{"formula": "Mn2Sn", "sg": "P31m", "xc": "DFT-r2SCAN", "formation energy [eV per atom]": 0.03}
{"formula": "Ba2ErPaO6", "sg": "C2/m", "xc": "r2SCAN+rVV10", "formation energy [eV per atom]": -3.73}